formula & space group & case & theory & result \\
\hline
ordered Rb0.5K2.5P (11-20) surface & No. 156 & 11.3 Å thick film & HSE06 hybrid DFT & ionization energy 2.40 eV \\
ScCoBN & No. 129 & - & mBEEF & density of states within about 0.4 eV of the Fermi level 0.316 states/eV per atom \\
Hf3TaS2TeSe5 & Pm & - & r²SCAN+D3(BJ) & density 7.344 g/cm³; mean distance to the nearest neighbour 2.598 Å; lattice constant a 8.876 Å; lattice constant b 3.669 Å; lattice constant c 9.047 Å; β of the conventional cell 90.47 ° \\
Nb4Ru4CN3 & I4mm & - & PET-OMat-S (machine-learned potential) & transverse speed of sound in a polycrystal 3.867 km/s; elastic Debye temperature 555.9 K \\